First-principles data

Lu2PbPd2 (P4/mbm) / DFT-LDA (remark: doubtful: it includes the strain energy of another functional's geometry) / enthalpy of formation -0.8 eV/atom